Simulation summary

Crystal; Functional; Remark; Result
amorphous 46HfO2–36SiO2–18ZrO2 (mol%); r2SCAN+rVV10; "a learned potential made the glass; this method failed its lab check; its conductivities tend to be low"; Allen-Feldman thermal conductivity at 600 K 0.819 W/mK
amorphous Sb22As19Se59; r2SCAN+rVV10; "a learned potential made the glass; this method failed its lab check; its conductivities tend to be low"; "Allen-Feldman thermal conductivity at 100 K 0.144 W/mK; Allen-Feldman thermal conductivity at 150 K 0.153 W/mK; Allen-Feldman thermal conductivity at 200 K 0.157 W/mK; Allen-Feldman thermal conductivity at 250 K 0.159 W/mK; Allen-Feldman thermal conductivity at 400 K 0.161 W/mK; Allen-Feldman thermal conductivity at 500 K 0.162 W/mK"
amorphous Si₀.₄₄C₀.₁₉O₀.₀₇H₀.₃ (ρ = 2.209 g/cm³); r2SCAN+rVV10; "a learned potential made the glass; this method failed its lab check; its conductivities tend to be low"; Allen-Feldman thermal conductivity at 600 K 0.731 W/mK
amorphous Ta₀.₅₉La₀.₄₁O₂.₀₉; r2SCAN+rVV10; a learned potential made the glass; density 7.34 g cm⁻³
amorphous In₀.₃₃Zn₀.₂₉Ga₀.₂₅Sn₀.₁₃O₁.₄₂; r2SCAN with HSE06's shift; a learned potential made the glass; refractive index (633 nm) 2.047
amorphous Ag₀.₀₅Se₀.₉₅; r2SCAN+rVV10; a learned potential made the glass; "harmonic cV at 500 K 0.305 kJ/(kg K); harmonic cV at 600 K 0.307 kJ/(kg K)"
amorphous Ge₀.₄₈As₀.₂Se₀.₃₂; r2SCAN with HSE06's shift; a learned potential made the glass; refractive index (1550 nm) 4.191
amorphous In₀.₄₃Zn₀.₂₈Ga₀.₂Hf₀.₀₉O₁.₄₁; r2SCAN+rVV10; a learned potential made the glass; "density 6.554 g cm⁻³; E 109.004 GPa; average cation CN 5.084; average nearest-neighbor bond length 2.067 angstrom; formation energy relative to the pure elements -1.989 eV per atom"